Q: What does B3LYP-D4/C-PCM give for the second intermediate in the aqueous oxidation of the Si-H bond of Si(SiH3)(SnH3)(OH)-H (a cluster model of SiGeSn) by peracetic acid (3 further explicit waters, etchant at 1 mol/L, multistep oxidation; at this point: adduct)?
A: The Si-H distance (bond to the leaving group) is 1.480 Å.